Compound & Case & Functional & Remark & Activation energy for migration of the Cl–vacancy pair on Rh sites along [-101] [eV] & Activation energy for migration of the Cl–vacancy pair on Rh sites along [1-21] [eV] & Chlorine interstitial or interstitialcy migration barrier in the [-101] direction [eV] & Chlorine interstitial or interstitialcy migration barrier in the [1-21] direction [eV] \\
\hline
Cl diffusion along the coherent interface of Rh(111) with Ru(0001) & 1:1 coincidence cell, rotation angle 0°, Ru strained by -0.6% and -0.6% & r²SCAN & this method missed its lab check; an idealized interface & 2.25 & 2.25 & 1.27 & 1.27 \\